Y5Ni19 [R-3m, No. 166]
functional: r²SCAN
volume per atom: 13.7 Å³/atom

Ca6Ag2Sn7 [C2/m, No. 12]
functional: r²SCAN
B0: 46 GPa

Mg8PtAg2 [C2/m, No. 12]
functional: r²SCAN
R(450 nm): 73 %
R(550 nm): 78 %
R(633 nm): 73 %
R(650 nm): 71 %

BiCoRhO6 [P312, No. 149]
functional: r2SCAN+U
Rh magnetic moment: 0.56 Bohr magnetons
O magnetic moment: 0.10 Bohr magnetons

Pb2CuUSe5 [Cmc21]
functional: r2SCAN+rVV10
computed Eg: 0.30 eV

Sc6CrBi2 [P-62m]
functional: r²SCAN
scandium 3d density of states at the Fermi energy per eV per scandium atom: 0.27
chromium 3d density of states at the Fermi energy per eV per chromium atom: 0.082
bismuth 6s density of states at the Fermi energy per eV per bismuth atom: 0.002
bismuth 6p density of states at the Fermi energy per eV per bismuth atom: 0.026

Zr3PtC [Imma, No. 74]
functional: r²SCAN
zirconium 4d density of states at the Fermi energy per eV per zirconium atom: 0.47
platinum 5d density of states at the Fermi energy per eV per platinum atom: 0.13
carbon 2p density of states at the Fermi energy per eV per carbon atom: 0.038

MnCo5Al4 [P4/mmm, No. 123]
functional: r²SCAN
single-crystal elastic constant C11: 283 GPa
single-crystal elastic constant C12: 125 GPa
single-crystal elastic constant C13: 126 GPa
single-crystal elastic constant C33: 328 GPa
single-crystal elastic constant C44: 157 GPa
single-crystal elastic constant C66: 162 GPa

K2TlBO3 [Pmmn, No. 59]
functional: r2SCAN shifted to the HSE06 gap
a-axis refractive index at 589 nm: 1.98
index of refraction along b at a wavelength of 589 nm: 1.82
refractive index for 589 nm light polarised parallel to the c-axis: 1.91

NaZnCrCl6 [P-31c]
functional: r2SCAN+U
zinc 3d occupation number per atom: 10
occupied Zn 3d band center relative to the valence band maximum: -4.98 eV
chromium 3d occupation number per atom: 4.4
occupied Cr 3d band center relative to the valence band maximum: -1.96 eV
chlorine 3p occupation number per atom: 5.6
occupied Cl 3p band center relative to the valence band maximum: -1.75 eV

K2CdBr2F2 [I4/mmm, No. 139]
functional: r2SCAN+rVV10
fluorine 2p occupation number per atom: 5.8
occupied F 2p band center relative to the valence band maximum: -2.71 eV

Li4GeRuO6 [C2]
functional: r²SCAN
net magnetic moment μ: 0.17 μB per atom